r2SCAN predicts that the FeCo2BeSi2(010) surface in Cmmm has a work function of 4.94 eV.
r2SCAN predicts that the (110) surface of Co2SiP in C2/m (no spin) has a work function of 5.01 eV.